DFT results

- H<sub>2</sub>O<sub>2</sub> on TiN(111) covered by a full layer of O at the positions the next N atoms would take, molecular adsorption, coverage 1.08 nm⁻²: rev-vdW-DF2 (remark: an idealized termination; at best metastable, as a reacted form is lower in r2SCAN+rVV10) shortest interfacial O-Ti bond, adsorbate O to substrate Ti 2.36 angstrom